Calculated properties

Formula & Symmetry & Theory & Remark & Formation enthalpy [eV atom⁻¹] \\
\hline
Li2Ba2Mg2O5 & No. 164 & revTPSS & doubtful: it includes the strain energy of another functional's geometry & -2.17 \\
YScSn & I4/mmm & DFT-r2SCAN & - & -0.77 \\
TiWO5 & No. 38 & LAK & doubtful: it includes the strain energy of another functional's geometry & -2.68 \\
Ta3Al3C5 & No. 194 & DFT-PBE & doubtful: it includes the strain energy of another functional's geometry & -0.33 \\
CdSc2SnO6 & No. 187 & DFT-r2SCAN & - & -2.46 \\
silver sulfide bromide (Ag3SBr) & No. 155 & DFT (LDA) & - & -0.20 \\
BiGeSbTe4 & No. 119 & RPBE & - & -0.03 \\
BaSrZr2O6 & Cmmm & DFT-PBEsol & - & -3.40 \\